{"formula": "AuPd3Lu", "sg": "P1, no. 1", "xc": "HSE06", "average DOS within approximately ±0.4 eV of the Fermi level [states/eV per atom]": 0.381}
{"formula": "ordered Si2.5Ge1.5C", "sg": "Cm, no. 8", "case": "under 12 GPa", "xc": "r2SCAN", "average DOS within approximately ±0.2 eV of the Fermi level [states/eV per atom]": 0.065}
{"formula": "YGe2", "sg": "I41/amd, no. 141", "xc": "r²SCAN+SOC", "average DOS within approximately ±0.2 eV of the Fermi level [states/eV per atom]": 0.324}
{"formula": "Zn2V6N", "sg": "P4/mmm, no. 123", "xc": "r²SCAN-L", "calculated electronic band gap [eV]": 0.0}
{"formula": "Zn2HgSeTe2", "sg": "P3m1, no. 156", "xc": "PET-OMat-S (machine-learned potential)", "remark": "without LO-TO splitting", "ω_max(Γ) [cm^-1]": 181}
{"formula": "AgPd2Mo", "sg": "P4/mmm, no. 123", "case": "under 16 GPa", "xc": "HSE06", "volume [Å^3/atom]": 15}
{"formula": "calcite-type nickel(II) carbonate", "case": "uniaxial [1-100] strain of +2%", "xc": "LDA+U", "remark": "not the ground state", "magnetic moment per atom [Bohr magnetons per atom]": 0.4}
{"formula": "ZnSn2PbTe4", "sg": "Pmm2, no. 25", "xc": "LDA", "remark": "doubtful: it includes the strain energy of another functional's geometry", "E_form [eV per atom]": -0.2}
{"formula": "Cd2Hg4Se3S3", "sg": "P1", "case": "-1% biaxial strain in the (010) plane", "xc": "PET-MAD-S 1.6 (machine-learned potential)", "volume [Å^3/atom]": 27}
{"formula": "CrVB2", "sg": "Amm2, no. 38", "case": "(001)-plane biaxial strain: +2.25%, cell clamped out of plane", "xc": "SCAN+rVV10", "average DOS within approximately ±0.2 eV of the Fermi level [states/eV per atom]": 0.539, "mean magnitude of the group velocity on the Fermi surface [10⁵ m/s]": 3.533}
{"formula": "Cs2TeO2F4", "sg": "I4/mmm", "case": "at 4 GPa", "xc": "HSE06", "calculated Eg (direct) [eV]": 5.329}
{"formula": "B1 cadmium(II) oxide", "case": "(110) in-plane biaxial strain of +2%", "xc": "WC", "calculated electronic band gap [eV]": 0.0, "measured": "CdO (Fm-3m): optical gap 2.3 eV (undoped)"}